Calculated properties

crystal & symmetry & case & theory & remark & result \\
\hline
Ba1 In1 Pd1 (001) & C2/m & 22.8-Å-thick slab & vdW-DF2 & - & density of states within about 0.2 eV of the Fermi level 0.691 states/eV per atom \\
Pt2 Sc1 Y1 & P2$_{1}$/m & - & optB86b-vdW & - & density of states within about 0.4 eV of the Fermi level 0.550 states/eV per atom \\
Ca3 La1 O12 Ti4 & Pm & vanadium substitutional on Ti (site 2 of 2), 1-in-8 replacement & GGA-PBEsol & - & density of states within about 0.4 eV of the Fermi level 0.204 states/eV per atom; spin polarisation near the Fermi level 30.44 %; net spin moment of the cell 2.367 μB \\
Pt2 Si4 Ti1 W1 & P4/mmm & Nb$_{\mathrm{Ti}}$, 1-in-4 replacement & HISS & - & density of states within about 0.4 eV of the Fermi level 0.319 states/eV per atom \\
Ga1 Mg2 N4 Sb1 & Pmc2$_{1}$ & - & HSE06 hybrid DFT & - & mean electron mass 0.20 m_e \\
Mn1 Ti1 V2 & Immm & - & HSE12s & - & calculated band gap 0.00 eV \\
Mo5 Nb4 Ti1 (110) & P4/mmm & 4.5-Å-thick slab & GGA-PBEsol & doubtful & density of states within about 0.2 eV of the Fermi level 1.616 states/eV per atom \\
Cd1 Sb2 Si1 (110) & I-42d & 9.0-Å-thick slab & HSE06 hybrid DFT & - & calculated smallest direct gap 0.893 eV \\
C1 Ge1 Si3 & Imm2 & - & r2SCAN meta-GGA & - & volume 15.9 Å³/atom \\
Ba1 F6 Mg1 Pb1 & Cmcm & - & DFT-LDA & doubtful: it includes the strain energy of another functional's geometry & energy of mixing from Ba2MgF6 and Pb2MgF6 in the I4/mmm structure -13.33 meV/atom \\
Sc2 Te3 (010) & P2$_{1}$/m & 6.1-Å-thick slab & HSE06 hybrid DFT & - & surface energy 0.63 J/m2 \\
RhCo & I41/amd & (110) surface, 7.7 Å film & r2SCAN+rVV10 & - & work function 4.65 eV \\
Au2 Ca2 P1 Sb1 (11-20) & P3m1 & 4.4-Å-thick slab & r2SCAN meta-GGA & - & ionization energy 3.69 eV \\
As2 Ga1 In3 P2 & Fmm2 & neutral Vac$_{\mathrm{P}}$, 32-atom supercell, elemental reference states & r2SCAN meta-GGA & - & defect formation energy 2.83 eV \\
As1 Bi1 Hf4 P2 (11-20) & P-6m2 & 9.3-Å-thick slab & r2SCAN meta-GGA & - & calculated band gap 0.00 eV \\
As1 Ba2 Ga1 Pt6 & R-3m & - & r2SCAN+SOC & - & density of states within about 0.4 eV of the Fermi level 0.387 states/eV per atom \\